DFT results

Task: estimate the transition-state theory on HSE06-D3(BJ)//r2SCAN+rVV10 result for the reaction O-H* + Hf(NO3)4 → O-Hf(NO3)3* + HNO3 on model SiOCH: methylated a-SiO2, 2.8 Si-CH3 nm⁻², 1.4 OH nm⁻² (in-plane cell area 1.45 nm², pressure of the gas 10 Pa) (remark: r2SCAN+rVV10 missed its lab check on sticking probabilities; one patch of a glass that a learned potential made; other bonds change too; the product isn't quite the equation's; the saddle covers only an earlier part of the step; the slab may have a lower form).
Answer: log₁₀ of the net reaction rate per surface site (s⁻¹) at 150 °C, side reactions ignored 3.3, log₁₀ of the net reaction rate per surface site (s⁻¹) at 250 °C, side reactions ignored 2.1, log₁₀ of the net reaction rate per surface site (s⁻¹) at 350 °C, side reactions ignored 1.3 and log₁₀ of the net reaction rate per surface site (s⁻¹) at 450 °C, side reactions ignored 0.8